{"compound": "AuGaNi2", "space_group": "P4/mmm, No. 123", "system": "(001) in-plane biaxial strain of +2.4%", "method": "GGA-PBEsol", "lowest ω_opt(Γ) (< 0 if imaginary) [1/cm]": 89.03}
{"compound": "At6F3LaSc2", "space_group": "Cm, No. 8", "method": "PET-MAD-S 1.6+D3(BJ) (machine-learned potential)", "lowest ω_opt(Γ) (< 0 if imaginary) [1/cm]": 45.81}